TiV3 [Cmcm, orthorhombic], (001) face, 4.2 Å slab by vdW-DF-C09 (remark: doubtful: it includes the strain energy of another functional's geometry) -> surface energy γ 2.61 J/m2
hafnium monoboride [Cmcm, orthorhombic], (001) face, 6.4 Å slab by MACE-MPA-0 (machine-learned potential) -> surface energy γ 2.47 J/m2
Ta2NbMo8 [C2/m, monoclinic], (100) face, 7.8 Å slab by HSE12s (remark: doubtful: it includes the strain energy of another functional's geometry) -> surface energy γ 3.67 J/m2
PdGaAl [I4mm, tetragonal], (100) face, 6.7 Å slab by r2SCAN+D3(BJ)-ATM -> surface energy γ 1.36 J/m2
InAl2N3 [Imm2, orthorhombic], (010) face, 14.6 Å slab by GGA-PBEsol -> surface energy γ 2.29 J/m2
wurtzite cadmium selenide [P63mc, hexagonal], (10-10) face, 14.9 Å slab by WC (remark: doubtful: it includes the strain energy of another functional's geometry) -> surface energy γ 0.29 J/m2
niobium digermanide [P6422, hexagonal], (0001) face, 11.3 Å slab by r2SCAN+SOC (remark: doubtful: it includes the strain energy of another functional's geometry) -> surface energy γ 1.88 J/m2
BaMg5Ga2 [Immm, orthorhombic], (100) face, 11.2 Å slab by GGA-PBEsol -> surface energy γ 0.84 J/m2
C14 Laves phase ScTc2, (10-10) face, 9.0 Å slab by r2SCAN+SOC (remark: doubtful: it includes the strain energy of another functional's geometry) -> surface energy γ 2.26 J/m2
niobium oxide arsenate [P4/n, tetragonal], (100) face, 13.2 Å slab by GGA-PBEsol -> surface energy γ 1.02 J/m2
Mg2IrZn2 [C2/c], (001) surface, 9.9 Å film by PET-OMAD-S (machine-learned potential) -> surface energy γ 1.32 J/m2
Au2SnSb [R-3m, rhombohedral], (11-20) face, 14.2 Å slab by r2SCAN+SOC (remark: doubtful: it includes the strain energy of another functional's geometry) -> surface energy γ 0.67 J/m2
NiBiTe [P3m1, trigonal], (11-20) face, 12.0 Å slab by DFT-LDA (remark: doubtful: it includes the strain energy of another functional's geometry) -> surface energy γ 0.84 J/m2
YPt2Cu [I4/mmm, tetragonal], (100) face, 10.2 Å slab by r2SCAN+SOC -> surface energy γ 1.64 J/m2
BaPd2P4 [I4/mmm, tetragonal], (100) face, 3.4 Å slab by r2SCAN+rVV10 (remark: doubtful: it includes the strain energy of another functional's geometry) -> surface energy γ 0.97 J/m2
Ta2WCu [P4/mmm, tetragonal], (110) face, 9.2 Å slab by EAM (force field) -> surface energy γ 2.15 J/m2
HgZn2O3 [Fdd2], (010) surface, 5.1 Å film by GGA-PBEsol -> surface energy γ 0.58 J/m2
TiNiSi [P-62m], (10-10) surface, 5.2 Å film by BEEF-vdW (remark: doubtful: it includes the strain energy of another functional's geometry) -> surface energy γ 2.64 J/m2
YAgSnTe3 [P21/m, monoclinic], (110) face, 7.6 Å slab by r²SCAN -> surface energy γ 0.30 J/m2
Sr2Au2Bi [Cmmm, orthorhombic], (110) face, 9.0 Å slab by GGA-PBEsol -> surface energy γ 0.87 J/m2
Co3Cu [P4/mmm, tetragonal], (110) face, 3.5 Å slab by GGA-PBEsol -> surface energy γ 2.54 J/m2
BaZn2Si2 [I4/mmm, tetragonal], (100) face, 8.9 Å slab by BEEF-vdW -> surface energy γ 0.79 J/m2
LaFe2Si [R3m, rhombohedral], (11-20) face, 5.9 Å slab by PET-OMat-S (machine-learned potential) -> surface energy γ 1.53 J/m2
RbK2I3 [P-3m1, trigonal], (10-10) face, 13.1 Å slab by GGA-PBEsol -> surface energy γ 0.28 J/m2